DFT results

With r2SCAN, we obtain for Ga6PAs5 (C2) (+3% uniaxial strain along [100]) a mean electron effective mass of 0.06 electron masses.

With rVV10, we obtain for C6H4N2Se (P21/c) (at 6 GPa) (remark: doubtful: the result may have an error that comes from the set-up or the analysis) a mean electron effective mass of 3.09 electron masses.